Computed values

According to r²SCAN, MgNbIrCu in F-43m has an occupation n_4d per Nb atom of 4.5, an occupied Nb 4d band center relative to the Fermi level of -2.75 eV, an occupation n_5d per Ir atom of 8.1, an occupied Ir 5d band center relative to the Fermi level of -3.25 eV, an occupation n_3d per Cu atom of 9.7 and an occupied Cu 3d band center relative to the Fermi level of -3.23 eV. According to r2SCAN+rVV10, SrBi2As2 in R-3m has an occupation n_6s per Bi atom of 1.9, an occupied Bi 6s band center relative to the Fermi level of -11.34 eV, an occupation n_6p per Bi atom of 2.9, an occupied Bi 6p band center relative to the Fermi level of -3.58 eV, an occupation n_4s per As atom of 1.8 and an occupied As 4s band center relative to the Fermi level of -10.97 eV. According to r²SCAN, Y2CoPd in P4/mmm has an occupation n_4d per Y atom of 2.1, an occupied Y 4d band center relative to the Fermi level of -2.08 eV, an occupation n_3d per Co atom of 7.8, an occupied Co 3d band center relative to the Fermi level of -1.92 eV, an occupation n_4d per Pd atom of 9.3 and an occupied Pd 4d band center relative to the Fermi level of -3.47 eV. At the r²SCAN level, Ti8C3N3S2 in P-3m1 shows an occupation n_3d per Ti atom of 2.7, an occupied Ti 3d band center relative to the Fermi level of -3.52 eV, an occupation n_2p per C atom of 3.3, an occupied C 2p band center relative to the Fermi level of -3.67 eV, an occupation n_2p per N atom of 4.2 and an occupied N 2p band center relative to the Fermi level of -5.46 eV.